Calculated properties

bilayer with MgCl2 on top of PtO2
functional: r²SCAN+rVV10
interlayer binding energy per unit area: 12.4 meV/Å^2
interlayer spacing: 3.04 angstrom
interlayer dipole step: -0.0642 eV

bilayer with Bi2Te3 on top of GaS
functional: r²SCAN+rVV10
interlayer binding energy per unit area: 12.7 meV/Å^2
interlayer spacing: 3.57 angstrom
interlayer dipole step: 0.0477 eV